DFT results

GAM predicts that Cu2Al9 (No. 14) (+6.75% shear strain between [010] and [100]) has an average DOS within approximately ±0.4 eV of the Fermi level of 0.351 states/eV per atom.

GGA-PBEsol gives BaCuGa2 (No. 63) an average DOS within approximately ±0.2 eV of the Fermi level of 0.470 states/eV per atom, an arithmetic mean of the Voigt and Reuss shear moduli of 27.21 GPa, a VRH-averaged elastic modulus E of 69.68 GPa, a polycrystalline Poisson's ratio ν (Hill average) of 0.281, a longitudinal acoustic velocity (polycrystalline average) of 3.731 km/s and a v_t (polycrystal) of 2.061 km/s.

DFT-LDA predicts that SnAt2 (R-3m) has a calculated E_g^dir of 0.855 eV.

r²SCAN gives Cu4Co8Sn3Si (No. 166) (remark: doubtful) an atomic volume of 12.4 Å^3/atom.

DFT-LDA gives Pt3PdFe4 (P4mm) a formation enthalpy of -0.08 eV atom⁻¹.

r2SCAN+rVV10 gives PtPd2NiGe4 (Pm) an average DOS within approximately ±0.2 eV of the Fermi level of 0.284 states/eV per atom.

revM11 predicts that MgCd2Cl6 (C2/m) has a calculated band-gap energy of 10.46 eV.

MACE-MPA-0 (machine-learned potential) gives Ba3Bi2 (R-3c) a bulk modulus B_0 of 17 GPa.

MS1 gives MgCd4O5 (No. 87) (remark: doubtful: it includes the strain energy of another functional's geometry) a formation enthalpy of -1.35 eV atom⁻¹.

MACE-MPA-0 (machine-learned potential) predicts that cubic triniobium tin (+3% biaxial strain in the (001) plane) has an E_strain of 27.17 meV per atom and a mean biaxial stress (tension positive) of 7.633 GPa.

mTASK predicts that Ca2PbBiO6 (R3) has a calculated band-gap energy of 0.00 eV.

PET-OMat-S (machine-learned potential) gives Mn4Pt2CuAg (No. 21) an atomic volume of 14.9 Å^3/atom.

HSE gives Au3TaSe4 (No. 111) a calculated band-gap energy of 1.02 eV.

SevenNet-l3i5 (machine-learned potential) gives Li4NiPtSe4 (Cm) (remark: without LO-TO splitting) a highest optical phonon frequency at Γ of 328 cm⁻¹.

vdW-DF-C09 predicts that C4H12Br6O4Ta2 (No. 2) (-4.5% biaxial strain in the (001) plane, other dimensions held) has a calculated band-gap energy of 2.46 eV.

DFT-LDA gives α-cesium lead chloride (+1% uniaxial strain along [110]) an E_strain of 0.171 meV per atom and a tension-positive uniaxial stress of 0.166 GPa.